- Zn2GeSiP4 [I-4]: r2SCAN average Bader charge of Zn 0.66 e, average Bader charge of Ge 0.78 e, average Bader charge of Si 2.12 e, average Bader charge of P -1.06 e
- C24H18CuN2O8 [P-1]: r2SCAN+rVV10 shifted to the HSE06 gap calculated optical absorption onset relative to Eg 0.17 eV, optical absorption edge at 10 μm⁻¹ (direct transitions only) 3.98 eV, absorption coefficient at 589 nm from direct transitions 0.00 per μm, limiting efficiency of a 0.5-micrometre-thick solar cell based on the direct absorption spectrum 8.1 %